First-principles data

- α-cristobalite SiO2(101) surface with 4.9 single silanol groups/nm², reaction O-WF5* + glycol → O-WF4(OCH2CH2OH)* + HF (co-reactant's ligand exchange; following O-H* + WF6 → O-WF5* + HF; the grafted W is bonded to one O of the surface), simulation box cross-sectional area: 1.63 nm2: HSE06-D3(BJ)//r2SCAN+rVV10 with a ωB97M-V cluster correction (remark: not checked against measurements) adsorption energy prior to reaction (negative values indicate binding) -1.07 eV, ΔE_rxn (separated reactants → separated products) -0.49 eV, ΔE (separated reactants → adsorbed products, before desorption) -0.99 eV, energy change on desorption of the product molecule (adsorbed → gas) 0.50 eV
- amorphous Ga-Zn mixed oxide with a molar Ga-to-Zn ratio of 1:5, O atom (neighbours Zn at 2.00 Å (which has 4 O), Zn at 2.01 Å (4 O), Zn at 2.05 Å (4 O), Zn at 2.06 Å (4 O); 2.86 Å from the defect) at an O vacancy (charge +2; the missing O was bonded to 1 Ga and 3 Zn; nearest metals Zn at 2.2 Å, Zn at 2.4 Å, Zn at 2.8 Å, Ga at 2.9 Å and Ga at 3.1 Å): r2SCAN with a full core hole (remark: such values missed their lab check; a learned potential made the glass; includes a lasting rearrangement of the glass) change in oxygen K-edge X-ray absorption onset energy from that of the same atom without the defect 0.11 eV, change in oxygen K-edge X-ray absorption centroid energy from that of the same atom without the defect -0.15 eV
- Hf at the Σ13 (510)[001] symmetric tilt grain boundary in bcc Mo, one solute atom per 0.76 nm²: r2SCAN (remark: this method missed its lab check) segregation energy at the most stable site, relative to a substitutional site in bulk Mo (negative = favorable segregation) -1.05 eV
- vapor-phase GeH2 insertion into a bond of RhH(CO)4 producing Rh(GeH3)(CO)4: PBE0-D3(BJ)//ωB97X-D3(BJ) (remark: the same calculation in ωB97M-V missed its lab check on activation energies; a lower saddle may exist) H(TS) − H(separated reactants) at 298 K on the singlet (S = 0) surface -62.2 kJ mol⁻¹
- a bilayer of GaSe-type Ga2SSe (Se-Ga-Ga-S from the bottom) on ZrS2 in AbC BccB stacking, sites lettered from the bottom, anions in capitals, strained to a common lattice: HSE06 on r2SCAN+rVV10 geometries (remark: not checked against measurements) calculated band gap 1.27 eV
- interstitial O near the interface of SiO2 on Si(111), 9.0 Å into the Si from interface 2, bonded to 2 Si at charge 0, Fermi level at the VBM of Si, against O2 molecules: r2SCAN (remark: one site in one model; not checked against measurements) E_form(q = 0) -2.82 eV
- ferroelectric orthorhombic (Pca2_1) HfO2 with 3.12% uncompensated oxygen vacancies (per O site), (111) orientation, +2% equibiaxial strain, Hf32O62 simulation cell, homogeneous P reversal via Pbcm, O traversing the metal-ion planes: r2SCAN (remark: not checked against measurements) switching barrier Eb 184.8 meV per formula unit, energy difference between the reversed and initial states at fixed dopant positions 0.0 meV per formula unit, Ps = ΔP/2 along the c axis 71.9 μC/cm2
- methyl-terminated OSG (SiCOH) with Me/Si ≈ 0.33 (Si30C10O55H30 cell), reaction Si-CH3 + HBr → Si-Br + CH4 of one molecule with one Si-CH3 bond, at a typical Si–C linkage of 1.83 Å, target Si bonded to 3 O and 1 C, leaving C to 3 H and 1 Si, with Si–C–X angles of 109°, 111° and 112°: r2SCAN+rVV10 (remark: this method missed its lab check on reaction energies; the glass is a bond-switching model) reaction free energy ΔG (T = 25 °C, p = 1 bar for each gas, byproduct desorbed into the gas) -0.81 eV, reaction free energy ΔG (T = 400 °C, p = 1 bar for each gas, byproduct desorbed into the gas) -0.78 eV, reaction free energy ΔG (T = 900 °C, p = 1 bar for each gas, byproduct desorbed into the gas) -0.70 eV
- amorphous Ti37Al27C36 with one added Be atom, relaxed from the largest voids, site-averaged: r2SCAN (remark: a learned potential made the glass) magnetic moment of Be at the saddle point of the lowest-barrier hop 0 Bohr magnetons, nearest-neighbor distance of Be at the saddle point of the lowest-barrier hop 2.05 angstrom
- hydroxylated wurtzite ZnO(10-10), with 3.0 terminal OH, 3.0 bridging OH and 3.0 H2O per nm², reaction O-H* + ZrCp(NMe2)3 → O-Zr(C5H5)(NMe2)2* + HNMe2 (first ligand exchange), 1.34 nm² cell: rev-vdW-DF2//r2SCAN+rVV10 (remark: not checked against measurements) adsorption energy prior to reaction, negative for binding -0.80 eV, ΔE_rxn from the separated reactants to the separated products -1.42 eV, reaction energy ΔE, separated reactants → adsorbed products (before desorption) -1.48 eV, energy needed to release the adsorbed product into the gas phase 0.06 eV
- a shorted capacitor of polar (Pca21) Hf0.5Zr0.5O2 (001) between RuAl(110) electrodes, 8 cation planes thick, ordered alloy, CsCl-type RuAl strained to fit the film, abrupt single-domain model, polarization counted from cubic fluorite, with 1/2 O added for each outermost cation at its top interface, polarized away from the top interface, at the interface that the polarization points toward: r2SCAN+rVV10 (remark: not checked against measurements; the film reconstructed here) number of contacts per unit area between film Zr and electrode Al atoms 6.3 per nm², minimum d(Zr–Al) across the interface (film Zr, electrode Al) 2.79 angstrom, average length of interfacial contacts between Zr atoms of the film and Al atoms of the electrode 3.04 angstrom, number of contacts per unit area between film Hf and electrode Al atoms 6.3 per nm², minimum d(Hf–Al) across the interface (film Hf, electrode Al) 2.81 angstrom, average length of interfacial contacts between Hf atoms of the film and Al atoms of the electrode 3.19 angstrom
- vapor-phase conversion of WH3F3 and AlH3 into WH4F2 and AlH2F by exchange of ligands: PBE0-D3(BJ)//ωB97X-D3(BJ) (remark: not checked against measurements) reaction enthalpy ΔHr (298 K) -68.4 kJ mol⁻¹
- perovskite BaZrO3 with 1 Mg for Ba in 8 formula units, stress-free, space group Amm2, pseudocubic axes a ≤ b ≤ c: LDA (remark: not checked against measurements; includes local shifts around the defects) average a-axis polar displacement of zirconium atoms 0.000 angstrom, polar displacement parallel to b averaged over zirconium sites 0.062 angstrom, mean polar displacement Δ_Zr along c 0.062 angstrom
- bare Ge(100), with buckled dimers (p(2×2)), surface Ge atom (bonded to 3 Ge, and to W of the adsorbate; 0.2 Å below the adsorbate-free surface's top heavy atom) beside reacted W(CO)6 (split into C5O5W (on Ge) and CO (on Ge)), coverage 0.78 per nm²: r2SCAN on r2SCAN+rVV10 geometries (remark: other products may be lower) ground-state QTAIM charge of Ge 0.04 e, Bader charge on Ge in the core-hole state, including the charge of the hole -0.28 e
- amorphous ZrB2 with one Zr atom replaced by Hf, averaged over the different sites: RPBE on r2SCAN geometries (remark: not checked against measurements; a learned potential made the glass; sites were chosen for an easy hop of the host's atom) solute–vacancy binding energy for an adjacent Zr vacancy (positive = attraction) -0.01 eV, migration barrier into a neighboring Zr vacancy 1.46 eV, activation energy offset from zirconium self-diffusion by vacancy hopping (migration energy difference minus vacancy binding energy) 0.15 eV
- amorphous InGaZnO_x (In/Ga/Zn molar ratio 2/1/2), O atom (bonded to 3 In and 1 Ga; 3.98 Å from the defect) at interstitial H (charge +1; as a hydroxyl; nearest metals Zn at 2.4 Å, Zn at 2.5 Å, Zn at 2.5 Å, In at 2.6 Å and In at 3.0 Å): HSE06 on r2SCAN geometries (remark: such values missed their lab check; a learned potential made the glass; includes a lasting rearrangement of the glass) C_Q (e²qQ/h) of ¹⁷O 3.12 MHz
- baddeleyite-type hafnia, S-Al pair (S_{O}–Al_{Hf}), charge 0, spin 1/2, on the O site with 3 Hf at a mean 2.08 Å, about C1 symmetry, nucleus: Al with 4 O at 1.76 to 2.09 Å and 1 S at 2.25 Å, part of the defect, 2.25 Å from the atom with the most spin: r2SCAN on HSE06 geometries (remark: this charge is never the stable one; the isotropic part lacks core polarization) a_iso(²⁷Al) -7.33 MHz, ²⁷Al anisotropic hyperfine constant b (A∥ = a + 2b) 0.76 MHz
- CHOH on CH3C-precovered Ir(111) (5.8 CH3C/nm²), slab area 1.03 × 10⁻¹⁴ cm² per cell: rev-vdW-DF2 shortest C-Ir distance (adsorbate C, surface Ir) 2.09 angstrom, carbon–hydrogen bond length in the adsorbate 1.10 angstrom, carbon–oxygen bond length in the adsorbate 1.38 angstrom, oxygen–hydrogen bond length in the adsorbate 0.99 angstrom
- AlOs (Pm-3m, cubic), interstitial I diffusion, at the energy minimum I displaces one Al atom and sits on its lattice site: PBEsol on rescaled r2SCAN geometries (remark: not checked against measurements; the lowest interstitial has a host atom off its site, which may take a high barrier to reach; the small cell strains the interstitial, raising its energy; the small cell strains the saddle, raising its energy; reaching this path from the most stable site may cost more) classical energy barrier to three-dimensional migration (no ZPE) 1.22 eV, migration energy Em for three-dimensional diffusion including r2SCAN ZPE 1.21 eV
- sphalerite (zinc sulphide), Pb dopant on a Zn site (Pb_{Zn}), minimum-energy configuration at every charge state: DD-r2SCAN (remark: not checked against measurements) isotropic elastic dipole in charge state 0 (positive for lattice expansion) 12.0 eV
- InAlP2 (P-4m2) doped with magnesium to 6.8×10²⁰ cm⁻³ (6.25% of the aluminum sites), ordered alloy supercell, periodic charge-neutral doping, pristine r2SCAN lattice constants, SOC not included: LAK on r2SCAN geometries (remark: not checked against measurements) EV − EF (undoped host with the same number of holes in jellium) 0.199 eV
- amorphous In-Zn mixed oxide with a molar In-to-Zn ratio of 1:3, O atom (bonded to 1 In and 3 Zn; 3.05 Å from the defect) at interstitial H (charge -1; as a hydroxyl; nearest metals Zn at 2.3 Å, Zn at 2.5 Å, Zn at 2.7 Å, In at 2.7 Å and In at 2.7 Å): HSE06 on r2SCAN geometries (remark: such values missed their lab check; a learned potential made the glass; it may ionize in a larger cell; metals trap two of the electrons, and in HSE06 such forms are almost never as stable as charge +1) C_Q (e²qQ/h) of ¹⁷O 2.27 MHz
- wurtzite AlN (P63mc), C on N's site next to Ga on Al's site, in its lowest form at each charge: HSE06 (remark: not checked against measurements) algebraically smallest eigenvalue of Pij, the elastic dipole tensor, in the -1 charge state with EF at the valence-band edge (positive if the crystal expands) 2.1 eV, middle principal elastic dipole moment at charge -1, Fermi level at VBM (sign convention: positive expands the crystal) 12.1 eV, largest principal value of the elastic dipole tensor in charge state -1 with the Fermi level at the VBM (positive for lattice expansion) 12.1 eV
- 4H-silicon carbide (P63mc, hexagonal), Zn dopant on a Si site (Zn_{Si}), hexagonal Si site, net spin 2 μB at charge 0 and 1 μB at charge -1, metastable configuration at charges 0 and -1: r2SCAN (remark: the spin is unsure) ΔQ in the one-dimensional configuration coordinate diagram (0/-1) 0.75 amu^½ Å, maximum atomic displacement between charge states 0 and -1 0.06 angstrom